Computed values

NiPdGe₂ (Pmn2₁), (100) facet, d_slab = 3.6 Å by PBE => D(E) averaged from about 0.4 eV below to about 0.4 eV above EF 0.581 states/eV per atom
KCu4Se3 (P4/mmm), Cs substituting for K, 1 in 4 by AM05 => D(E) averaged from about 0.4 eV below to about 0.4 eV above EF 0.489 states/eV per atom